First-principles data

DFT (LDA) run on monoclinic AlMg₂ (#15) finished: N(E) within ~0.2 eV of EF = 0.435 states/eV per atom
DFT-PBEsol run on orthorhombic La₂NiPdZn (#44) finished: E_form = -0.50 eV per atom
HSEsol run on ScCr2Ge2 (I4/mmm), -1.5% biaxial strain in the (001) plane finished: theoretical band gap = 0.00 eV
PBEsol+SOC run on RhPt3 (Pmmn) finished: N(E) within ~0.2 eV of EF = 1.755 states/eV per atom